According to DD-PBE0 on HSE06 geometries, Si incorporated on the Al sublattice neighboring La incorporated on the Al sublattice in alpha-Al2O3 (No. 167) (charge 0, spin 1/2, about C1 symmetry, nucleus: O with 1 Si at 1.71 Å, 2 Al at 1.83 to 1.93 Å and 1 La at 2.55 Å, 1.71 Å from the atom with the most spin) (remark: this charge is never the stable one; the sign means little, as η is near 1) has a ¹⁷O quadrupolar coupling constant C_Q of -3.63 MHz.
At the r2SCAN on HSE06 geometries level, Ag incorporated on the Mg sublattice in MgO (No. 225) (charge +2, spin 1/2, about D4h symmetry, nucleus: O with 5 Mg at 2.11 to 2.13 Å and 1 Ag at 2.17 Å, 2.17 Å from the atom with the most spin, mean of 2 alike) shows a ¹⁷O quadrupolar coupling constant C_Q of -5.00 MHz and a local spin population from Voronoi analysis of 0.235 electrons.
According to hybrid DFT (HSE06), Ti incorporated on the Zr sublattice neighboring F incorporated on the O sublattice in m-ZrO2 (charge -1, spin 1, on the O site with 3 Zr at a mean 2.09 Å, about C1 symmetry, nucleus: O with 3 Zr at 2.12 to 2.20 Å and 1 Ti at 2.29 Å, 2.29 Å from the atom with the most spin) (remark: the sign means little, as η is near 1) has a ¹⁷O quadrupolar coupling constant C_Q of -0.67 MHz and an EFG asymmetry parameter η of 0.93.
According to DD-PBE0 on HSE06 geometries, an O self-interstitial neighboring W incorporated on the Hf sublattice in HfZrO4 (No. 7) (polar orthorhombic phase, Hf and Zr in alternate (001) planes, charge -1, spin 1/2, about C1 symmetry, nucleus: O with 1 W at 2.10 Å, 2 Zr at 2.22 to 2.38 Å and 1 Hf at 2.31 Å, 2.1 Å from the atom with the most spin) (remark: the sign means little, as η is near 1) has a ¹⁷O quadrupolar coupling constant C_Q of 1.60 MHz.
At the r2SCAN on HSE06 geometries level, an O self-interstitial neighboring Ti incorporated on the Hf sublattice in HfO2 (No. 29) (charge +1, spin 1/2, about C1 symmetry, nucleus: O with 3 Hf at 2.05 to 2.13 Å and 1 Ti at 2.70 Å, 2.52 Å from the atom with the most spin) (remark: this charge is never the stable one; the electron may be partly the host's own) shows a ¹⁷O quadrupolar coupling constant C_Q of -1.13 MHz and a local spin population from Voronoi analysis of 0.031 electrons.
At the r2SCAN on HSE06 geometries level, Sb incorporated on the Hf sublattice in HfSiO4 (No. 141) (charge -2, spin 1/2, about D2d symmetry, nucleus: O with 1 Si at 1.65 Å and 2 Hf at 2.08 to 2.21 Å, 4.31 Å from the atom with the most spin, mean of 4 alike) (remark: this charge is never the stable one) shows a ¹⁷O quadrupolar coupling constant C_Q of 2.79 MHz and a local spin population from Voronoi analysis of 0.002 electrons.
At the r2SCAN on HSE06 geometries level, N incorporated on the O sublattice in zircon (ZrSiO4) (charge +3, spin 1, about C1 symmetry, nucleus: O with 1 Si at 1.63 Å and 2 Zr at 2.12 to 2.27 Å, 2.91 Å from the atom with the most spin) (remark: this charge is never the stable one; a lower, rearranged state exists) shows a ¹⁷O quadrupolar coupling constant C_Q of -2.59 MHz and a local spin population from Voronoi analysis of 0.011 electrons.
At the r2SCAN on HSE06 geometries level, Os on Ga's site in beta-Ga2O3 (C2/m) (charge +1, spin 1, on the Ga site with 6 O at a mean 2.00 Å, about Cs symmetry, nucleus: O with 2 Ga at 1.88 Å and 1 Os at 1.96 Å, 1.96 Å from the atom with the most spin) shows a ¹⁷O quadrupolar coupling constant C_Q of 5.98 MHz and a local spin population from Voronoi analysis of 0.145 electrons.
At the r2SCAN on HSE06 geometries level, Sn incorporated on the Si sublattice neighboring Ge incorporated on the Si sublattice in low quartz (SiO2) (charge -1, spin 1/2, about C1 symmetry, nucleus: O with 1 Si at 1.59 Å and 1 Sn at 1.97 Å, 1.97 Å from the atom with the most spin) (remark: a lower, rearranged state exists) shows a ¹⁷O quadrupolar coupling constant C_Q of -4.37 MHz and a local spin population from Voronoi analysis of 0.035 electrons.
According to r2SCAN on HSE06 geometries, Y incorporated on the Ge sublattice neighboring Y incorporated on the Ge sublattice in α-quartz GeO2 (No. 152) (charge -1, spin 1/2, about C1 symmetry, nucleus: O with 2 Ge at 1.73 to 1.80 Å, 2.53 Å from the atom with the most spin) (remark: this charge is never the stable one) has a ¹⁷O quadrupolar coupling constant C_Q of -7.08 MHz and a local spin population from Voronoi analysis of 0.054 electrons.
At the r2SCAN on HSE06 geometries level, Cr incorporated on the Ti sublattice in anatase TiO2 (No. 141) (charge 0, spin 1, about C2v symmetry, nucleus: O with 2 Ti at 1.90 to 1.96 Å and 1 Cr at 1.95 Å, 1.95 Å from the atom with the most spin, mean of 2 alike) shows a ¹⁷O quadrupolar coupling constant C_Q of -2.33 MHz and a local spin population from Voronoi analysis of 0.032 electrons.
At the r2SCAN on HSE06 geometries level, Ag incorporated on the Sn sublattice in rutile SnO2 (No. 136) (charge 0, spin 1/2, about C2h symmetry, nucleus: O with 1 Ag at 2.03 Å and 2 Sn at 2.07 to 2.09 Å, 2.03 Å from the atom with the most spin, mean of 2 alike) shows a ¹⁷O quadrupolar coupling constant C_Q of 9.06 MHz and a local spin population from Voronoi analysis of 0.033 electrons.